DFT results

Cd5MgS2Te4 (P3m1) was studied in r²SCAN+D4, where its calculated E_g^dir equals 0.661 eV.